{"formula": "amorphous In-Ga oxide (In:Ga = 3:1)", "case": "O atom (bonded to 4 In; 3.66 Å from the defect) at interstitial H (charge -1; as a hydroxyl; nearest metals In at 2.5 Å, In at 2.6 Å, In at 2.8 Å, In at 3.0 Å and In at 3.3 Å)", "xc": "HSE06 on r2SCAN geometries", "remark": "such values missed their lab check; a learned potential made the glass; it may ionize in a larger cell; metals trap two of the electrons, and in HSE06 such forms are almost never as stable as charge +1", "¹⁷O quadrupole coupling constant (C_Q) [MHz]": 1.01}
{"formula": "a-In-Zn-O (cation ratio In:Zn = 1:3)", "case": "O atom (bonded to 2 In and 2 Zn at 1.94 to 2.24 Å), defect-free, quenched sample 5", "xc": "r2SCAN with semicore states", "remark": "such values missed their lab check; a learned potential made the glass", "¹⁷O quadrupole coupling constant (C_Q) [MHz]": -2.70}
{"formula": "a-In-Ga-O (cation ratio In:Ga = 1:5)", "case": "O atom (bonded to 1 In and 2 Ga; 1.66 Å from the defect) at an O vacancy (charge +2; the missing O was bonded to 3 Ga; nearest metals Ga at 1.4 Å, Ga at 2.2 Å, Ga at 2.4 Å, Ga at 3.4 Å and Ga at 3.5 Å)", "xc": "r²SCAN", "remark": "such values missed their lab check; a learned potential made the glass; the structure isn't a minimum in HSE06; includes a lasting rearrangement of the glass", "¹⁷O quadrupole coupling constant (C_Q) [MHz]": 6.42, "EFG tensor asymmetry": 0.12}
{"formula": "amorphous In-Ga-Zn-O (In:Ga:Zn = 1:3:2)", "case": "O atom (bonded to 3 Ga and 1 Zn; to 1 Ga and 3 Zn without the defect; 2.30 Å from the defect) at an O vacancy with one H 3.6 Å away (charge -1; as H on metal; the missing O was bonded to 1 Ga and 3 Zn; the metals nearest to the vacant site are Zn at 1.2 Å, Ga at 1.6 Å, Zn at 2.4 Å, Ga at 3.0 Å and Ga at 3.5 Å)", "xc": "LAK on r2SCAN geometries", "remark": "such values missed their lab check; a learned potential made the glass; metals trap two of the electrons, and in HSE06 such forms are almost never as stable as charge +1", "¹⁷O quadrupole coupling constant (C_Q) [MHz]": 1.79}